DFT (r2SCAN) predicts that FeAs2S4 in Pnma, No. 62 has a net spin moment of 0.00 Bohr magnetons per atom.
r2SCAN+rVV10 predicts that Rb3Y(BO3)2 in P-3m1 has a net spin moment of 0.00 Bohr magnetons per atom.
hybrid DFT (HSE06) gives MgZr4O9 in P4/n a net spin moment of 0.00 Bohr magnetons per atom.
r2SCAN+rVV10 predicts that PbSe in Cmcm has a net spin moment of 0.00 Bohr magnetons per atom.
DFT (r2SCAN) predicts that Zr6AlO in R-3, No. 148 has a net spin moment of 0.00 Bohr magnetons per atom.
r2SCAN+U gives Zn2Ni3O8 in C2/m, No. 12 a net spin moment of 0.00 Bohr magnetons per atom.
r2SCANh predicts that NdTiTaO6 in Pna21, No. 33 (remark: 4f moments left out) has a net spin moment of 0.00 Bohr magnetons per atom.
r2SCAN0 gives Pb2CrO5 in C2/m a net spin moment of 0.00 Bohr magnetons per atom.
DFT (r2SCAN) predicts that TaRu3 in P-6m2 has a net spin moment of 0.00 Bohr magnetons per atom.
DFT (r2SCAN) gives CdInAsS in R3m a net spin moment of 0.00 Bohr magnetons per atom.
DFT (r2SCAN) gives SrAs3 in C2/m a net spin moment of 0.00 Bohr magnetons per atom.
DFT (r2SCAN) predicts that ZrCuSiAs-type LaZnAsO in P4/nmm has a net spin moment of 0.00 Bohr magnetons per atom.
r2SCAN+rVV10 predicts that HgSbP in P3m1, No. 156 has a net spin moment of 0.00 Bohr magnetons per atom.
DFT (r2SCAN) predicts that magnesium aluminate in P21/m, No. 11 has a net spin moment of 0.00 Bohr magnetons per atom.
r2SCAN+rVV10 gives ZnInAsSe in R3m a net spin moment of 0.00 Bohr magnetons per atom.
DFT (r2SCAN) gives ordered Zr0.5Ti1.5InN in P3m1, No. 156 a net spin moment of 0.00 Bohr magnetons per atom.
r2SCAN+rVV10 predicts that Zr3SnO8 in P-43m, No. 215 has a net spin moment of 0.00 Bohr magnetons per atom.
DFT (r2SCAN) predicts that Ca2AgGa3 in Cm, No. 8 has a net spin moment of 0.00 Bohr magnetons per atom.
DFT (r2SCAN) predicts that LiSc2O3 in Immm has a net spin moment of 0.00 Bohr magnetons per atom.
DFT (r2SCAN) predicts that Hf2Ir5Si3 in Cmc21, No. 36 has a net spin moment of 0.00 Bohr magnetons per atom.
r2SCAN+rVV10 predicts that Cu2InTe3 in Cc has a net spin moment of 0.00 Bohr magnetons per atom.
PBE0 predicts that Cu3V2O8 in P-1 (remark: the magnetic order is undecided) has a net spin moment of 0.00 Bohr magnetons per atom.
DFT (r2SCAN) gives Li5ScO4 in Pbca, No. 61 a net spin moment of 0.00 Bohr magnetons per atom.
DFT (r2SCAN) predicts that cadmium uranate in R-3m, No. 166 has a net spin moment of 0.00 Bohr magnetons per atom.
DFT (r2SCAN) gives trirutile zinc tantalate a net spin moment of 0.00 Bohr magnetons per atom.
r2SCAN+rVV10 gives LiGe3SbTe5 in R3m, No. 160 a net spin moment of 0.00 Bohr magnetons per atom.
When LuFe4B (P6/mmm) is measured, the saturation moment per atom is 0.87 μB (CeCo4B type, 4.2 K). DFT (r2SCAN) gives LuFe4B in P6/mmm, No. 191 a net spin moment of 1.40 Bohr magnetons per atom.
r2SCANh gives MgBe2Te3 in Cc, No. 9 a net spin moment of 0.00 Bohr magnetons per atom.
DFT (r2SCAN) gives Sc5P4S in I4/m a net spin moment of 0.00 Bohr magnetons per atom.
DFT (r2SCAN) gives CrMnB3 in Cmcm, No. 63 (remark: the magnetic order is undecided) a net spin moment of 0.00 Bohr magnetons per atom.
DFT (r2SCAN) gives β-Pd2As a net spin moment of 0.00 Bohr magnetons per atom.
r2SCAN+rVV10 gives Y3ScS6 in P21/m a net spin moment of 0.00 Bohr magnetons per atom.